Simulation summary

fcc Pt(100) on top of monoclinic As2S3(010) by r²SCAN+rVV10 (remark: this method failed a lab check: work of separation) => work of separation per unit area 1.75 J m⁻²
fcc Ag(111)/trigonal AgScSe2(10-10) by r²SCAN+rVV10 with HSE06 band edges (remark: this method failed a lab check: a barrier's change between two metals on one substrate) => electron barrier height 0.645 eV, hole barrier height 0.705 eV
BaGeS3 [P2_1/c] by HSE => minimum vertical separation between the two lowest conduction bands near the CBM (HSE06, up to 5 eV) 0.05 eV
Zn3Al2S6 [C2] by G0W0 with spin-orbit coupling => computed energy gap 4.3 eV
Ti6C5 [C2/m] by r²SCAN => bulk modulus B0 215 GPa
cubic CsCl(110) on top of monoclinic As2S3(010) by r²SCAN+rVV10 => work of separation per unit area 0.302 J m⁻², closest atomic contact across the interface 3.25 Å, potential step due to the interface dipole -0.505 eV
orthorhombic Pd3Te2(110) on top of cubic CeO2(111) by r²SCAN+rVV10 (remark: this method failed a lab check: work of separation) => work of separation per unit area 0.799 J m⁻²
Zr0.8Sc0.2O1.9/4H-SiC heterojunction by r²SCAN (remark: a learned potential made the glass) => mass density of the insulator 4.96 g cm⁻³, ε∞ of the gate dielectric 4.43